1. alpha-quartz O₂Si, carbon–germanium defect pair (CSi–GeSi), charge -1, spin 1/2, about C1 symmetry, nucleus: O with 1 Si at 1.60 Å and 1 Ge at 1.81 Å, 1.81 Å from the atom with the most spin: DD-PBE0 on HSE06 geometries (remark: this charge is never the stable one) ¹⁷O isotropic hyperfine coupling constant -56.2 MHz, axial component of the ¹⁷O hyperfine tensor, (A∥ − A_iso)/2 -5.85 MHz, oxygen-17 quadrupole coupling constant (QCC) -6.21 MHz, net spin within the atom's Voronoi cell 0.036 electrons
2. amorphous InGaZnO4 of low density (5.24 g/cm³), O atom (of a hydroxyl; neighbours Ga at 2.09 Å (which has 5 O), Ga at 2.10 Å (5 O), Zn at 2.15 Å (4 O); H at 0.968 Å; 0.97 Å from the defect) at interstitial H (charge +1; as a hydroxyl; nearest metals Ga at 2.4 Å, Ga at 2.5 Å, Ga at 2.5 Å, Ga at 2.6 Å and Zn at 2.8 Å), 1 eV broadening, energy scale calibrated to ZnO's measured peak: r²SCAN with half a core hole (remark: such values missed their lab check; a learned potential made the glass) leading-edge position of the O K-edge XAS at σ_abs = 0.25 Mb 534.00 eV, absorption-weighted mean photon energy ⟨E⟩ at the O K edge from 528 to 548 eV 540.31 eV, position of the 1st of 2 absorption peaks at the O K edge 537.0 eV, O K-edge absorption peak energy (2nd of 2 peaks) 542.8 eV
3. Si(100)-(2×1), with one H on each dimer atom, etch step (*Si)2(*SiH)SiCl + Cl2(g) → (*Si)2SiCl2 + *SiHCl (Cl2 breaking the Si-Si dimer bond), 1.18 nm² cell: RPBE//r²SCAN+rVV10 (remark: r2SCAN+rVV10 missed its lab check on barriers; a lower path may exist) reaction barrier with respect to the adsorbed reactant 0.52 eV, transition-state energy vs. reactants at infinite separation 0.64 eV, reverse barrier 2.90 eV, Ea,overall (largest rise from any state to a later one) 0.64 eV
4. *Mo(OH) → *MoO + *H over Mo(110): optB88-vdW//rev-vdW-DF2 (remark: this method puts whole depositions too far uphill) ΔE of reaction with adsorbates at infinite separation -1.01 eV
5. monoclinic HfO2 (P21/c), N on O's site next to interstitial H, on the O site with 4 Hf neighbours at a mean 2.20 Å, net spin 1 μB at charge -1 and 0 μB at charge -2, in a metastable form at charge -1: HSE06 (remark: one charge is never the lowest (negative U); the pair isn't bound at some charges; such energies were too low in their lab check) vertical transition energy for radiative electron capture, initial charge state -1 0.86 eV, vertical photoionization energy for electron emission from charge state -2 4.54 eV
6. vacant O site near the interface of (001)-oriented monoclinic HfO₂ on amorphous SiO₂, depth 2.6 Å into m-HfO₂ measured from interface 2, 4 Hf neighbours: HSE06 (remark: one site in one model; this method missed its lab check) Et − Ev (+1/0), a-SiO₂ 4.63 eV, trap depth below the conduction band of amorphous SiO₂, +1/0 transition 2.84 eV
7. bare Ru(0001), tricarbonyl(1,3-cyclohexadiene)ruthenium adsorbed on a full inhibitor layer of bis(dimethylamino)dimethylsilane (bound by SiMe2(NMe2)2 → SiC6H17N2* + ½ H2; 1.9 per nm²), less one molecule per cell,, 1.57 nm² cell, gas at 10 Pa: transition-state theory on r²SCAN+rVV10 (remark: not checked against measurements; with estimated vibrations) log10(equilibrium coverage) of the molecularly adsorbed species at 250 °C, as a fraction of sites and with reactions neglected 0.0
8. amorphous In-Ga-Zn-O (In:Ga:Zn = 5:1:3), O atom (bonded to 3 In and 1 Zn at 1.92 to 2.27 Å), melt-quench model no. 1, without defects: r²SCAN with semicore states (remark: such values missed their lab check; a learned potential made the glass; the sign means little, as η is near 1) ¹⁷O quadrupole coupling C_Q (eQV_zz/h) 1.47 MHz
9. amorphous In-Ga-Zn-O (In:Ga:Zn = 1:1:2), O atom (bonded to 1 Ga and 2 Zn; to 1 Ga and 3 Zn without the defect; 2.71 Å from the defect) at an O vacancy (charge +2; the missing O was bonded to 1 Ga and 2 Zn; nearest metals Zn at 1.9 Å, Zn at 2.1 Å, Ga at 2.6 Å, Ga at 3.1 Å and Zn at 3.2 Å): r²SCAN (remark: not checked against measurements; a learned potential made the glass; without the cell's charged background, about 0.2 eV higher per unit of positive charge; with the core hole its sign may differ) initial-state contribution to the O 1s binding energy shift from the average over O atoms in the defect-free film 0.00 eV, O 1s binding energy shift without final-state effects, relative to the same atom in the absence of the defect 0.15 eV